First-principles data

At the HSE06 level, CsRbSnF6 (P3m1) shows a calculated band gap Eg of 7.82 eV.
At the PBEsol level, the (010) surface plane of PdNiSi2 (No. 26) (11.7 Å slab) shows a mean nearest-neighbor separation of 2.326 Å, a slab thickness between the outermost nuclei of 10.52 Å and a minimum atomic pair distance r_min of 2.285 Å.
At the LDA level, the (100) surface of Sc4AlN5 (C2/m) (4.5 Å film) shows a work function φ of 3.75 eV.
According to RPBE, the (010) surface plane of ZrGa2-type TiAl2 (6.0 Å slab) has a near-Fermi-level density of states (DOS, window half-width ≈ 0.2 eV) of 0.415 states/eV per atom.
According to PBEsol, the point defect Vac_Zn[0] in ordered Mg0.2Zn0.8O (No. 82) (cell size N_atoms = 30) has a calculated widest band gap in the vicinity of the Fermi level of 1.389 eV and a calculated HOMO-LUMO energy gap ΔEHL of 0.000 eV. When Mg0.2Zn0.8O (alloy, wurtzite, P63mc) is measured, the optical gap is 3.75 eV (film, 300 K, nominal composition, Mg fraction 0.1725 by EDX, Tauc plot of absorption).
According to PBEsol, the (11-20) surface of Na3N (P6/mmm) (8.9 Å film) has a near-Fermi-level density of states (DOS, window half-width ≈ 0.2 eV) of 0.335 states/eV per atom.
According to LDA, the (10-11) surface plane of Ag (No. 166) (7.4 Å slab) has a calculated band gap Eg of 0.00 eV. In the lab, bulk Ag (phase not stated) shows a band gap of 0 eV (a metal, no gap).
At the PBEsol level, the (100) surface plane of monoclinic CoGe (No. 12) (5.7 Å slab) shows an E_surf of 2.04 J/m^2.